Calculated properties

Q: What does r2SCAN meta-GGA give for Ca3Ag2Zn4 in C2/m?
A: The Ca 3d PDOS at E_F (states/eV/Ca atom) is 0.60, the Ag 4d PDOS at E_F (states/eV/Ag atom) is 0.035 and the Zn 3d PDOS at E_F (states/eV/Zn atom) is 0.006.

Q: What does r²SCAN+rVV10 give for Br4Ra4Sb in No. 12?
A: The ΔH_f is -1.91 eV atom⁻¹.